Computed values

Al2GeO5 (space group Pnnm) was studied in DFT (r2SCAN), where its energy of formation equals -2.7 eV per atom.
rhombohedral Ba12MgAu7 (space group R-3, #148) was studied in DFT (r2SCAN), where its energy of formation equals -0.5 eV per atom.
TiGeTe6 (space group C2/m) was studied in r2SCAN+rVV10, where its energy of formation equals -0.3 eV per atom.
tetragonal ThMg2Pd5 (space group I4/mmm, #139) was studied in DFT (r2SCAN), where its energy of formation equals -0.8 eV per atom.
Within DFT-PBEsol, tetragonal LaFe2Si2 (space group I4/mmm, #139) is found to have an energy of formation of -0.7 eV per atom.
Within r2SCANh, Mg8Ge8As12P3N (space group C2) is found to have an energy of formation of -0.4 eV per atom.
Within DFT (r2SCAN), tetragonal MnPd7As2 (space group I4/mmm, #139) is found to have an energy of formation of -0.4 eV per atom.
monoclinic CrTe3 (space group P2_1/c, #14) was studied in r2SCAN+rVV10, where its energy of formation equals -0.3 eV per atom.